LaMgGeSi (I4<sub>1</sub>/amd)
functional: DFT (r2SCAN)
colour parameter L*: 76
a* (CIELAB colour): 1
yellowness (b*): 0.00
chroma C*: 1

NbVPd2 (P4/mmm)
functional: DFT (r2SCAN)
colour parameter L*: 82
a* (CIELAB colour): -1
yellowness (b*): 6
chroma C*: 7